First-principles data

Calculations on the AlH(CH3)2 adsorbate on the IrAl(110) slab with mixed Al–Ir termination and a pre-existing Al adlayer of 3.9 atoms/nm² (supercell area of 1.02 nm²) with RPBE//rev-vdW-DF2 (remark: the same calculation in rev-vdW-DF2 missed its lab check on clean surfaces; it may split as it lands; a bond is so stretched that an adsorbate may be little more than its pieces; the clean surface was searched harder than the layer) yield a shift in adsorption energy vs. the clean surface (positive if weaker) of 0.66 eV.
Calculations on atomic N on Me-amd/Rh(111) (2.5 Me-amd per nm²) (1.57 nm² cell, Me-amd: N,N'-dimethylacetamidinate) with RPBE//rev-vdW-DF2 (remark: the same calculation in rev-vdW-DF2 missed its lab check on clean surfaces; the clean surface's cell may differ in width) yield a shift in adsorption energy vs. the clean surface (positive if weaker) of 0.02 eV.
With RPBE//rev-vdW-DF2, we obtain for SiH3Cl adsorbed on Si-terminated CoSi2(111) precovered with 0.7 iPr-dad per nm² (1.49 nm² cell, iPr-dad: 1,4-diisopropyl-1,4-diazabutadiene) (remark: the same calculation in rev-vdW-DF2 missed its lab check on clean surfaces; the clean surface's cell may differ in width) a shift in adsorption energy vs. the clean surface (positive if weaker) of 0.01 eV.
Calculations on CH2CH2OH adsorbate on Ru(0001) with a preadsorbed Me-amd density of 3.1 nm⁻² (1.59 nm² cell, Me-amd: N,N'-dimethylacetamidinate) with rev-vdW-DF2 (remark: this method missed its lab check on clean surfaces; the clean surface's cell may differ in width) yield a shift in adsorption energy vs. the clean surface (positive if weaker) of 1.09 eV.